Simulation summary

With r²SCAN+rVV10, we obtain for AgCr2Te4 in Fd-3m a mean on-site force constant Φ_ii of Ag of 76 N/m, a mean on-site force constant Φ_ii of Cr of 131 N/m and a mean on-site force constant Φ_ii of Te of 110 N/m.
With r2SCAN meta-GGA, we obtain for F6K2Pd in P-3m1 a position of the strongest Raman peak of 567 cm⁻¹, a strongest Raman peak area as % of total spectral area of 41, a scattering efficiency of the strongest Raman line of 200 ×10⁻⁹ per cm per sr, a Raman efficiency (total) of 480 ×10⁻⁹ per cm per sr and a Tr(ε_∞)/3 of 2.45.